DFT results

formula	space group	case	functional	remark	result
GaAlInP3	Cm	-	PBE	-	hole conductivity effective mass (directional harmonic mean) 0.292 m_e
VO2	Pmc2_1	biaxially strained by +3% in the (001) plane	revTPSS	not the ground state	max. atomic spin moment m_s 0.941 Bohr magnetons; strain energy E_s 18.75 meV atom⁻¹; ⟨σ_∥⟩ (tension positive) 9.861 GPa
LaMg3Si2	P6/mmm	-	PET-OMAD-S (machine-learned potential)	without LO-TO splitting	ω_max(Γ) 361 cm^-1
TiSi2O6	C222	-	HSE06	-	calculated band gap 6.03 eV
SiGe	R-3m	+2% biaxial strain in the (0001) plane	PBE	-	lowest Γ-point phonon frequency excluding acoustic modes (imaginary reported as negative) 84.74 cm^-1
α-Ti	P6_3/mmc	-	revPBE	without LO-TO splitting	ω_max(Γ) 172 cm^-1
PbMnF4	I41/a	-	PBE+U	-	max. atomic spin moment m_s 4.670 Bohr magnetons
Chevrel phase CaMo6S8	-	ε_[0001] = +0.8%, uniaxial	PET-OMat-S (machine-learned potential)	-	mean atomic volume 18.8 A^3/atom
Ba3Sr2Cr5O15	Cmmm	-	PBE+U	-	mean atomic volume 12.2 A^3/atom
Hf2SrBaO6	Imm2	pressurized to 10 GPa	HSE06+D3(BJ)-ATM	-	calculated band gap 5.65 eV
Ti2Ta2CN3	Pmm2	-	LDA	-	calculated band gap 0.00 eV
NiMnPd2O4	C2/m	-	PET-OMat-S (machine-learned potential)	without LO-TO splitting	ω_max(Γ) 623 cm^-1